At the r2SCAN+rVV10 level, HgV2O6 (C2/m) shows a crystallographic density Dx of 6.11 g/cc, a ΔE vs. competing phases of 6 meV atom⁻¹ and a cohesive energy per atom of 5.17 eV/atom.
According to HSE06, Cd₄CsSb₃ (P4/mmm) has a calculated Eg of 0.08 eV.
At the PBE level, RbCuS (P63/mmc) shows a cell volume per atom of 24.0 Å³/atom.
At the r2SCAN level, Ni₂O₆Te (P312) shows a ΔHf of -0.96 eV/atom.